{"formula": "monoclinic Ga3La2KGe5As4O2", "sg": "Pm", "xc": "HSE06 hybrid DFT", "calculated energy gap [eV]": 0.7}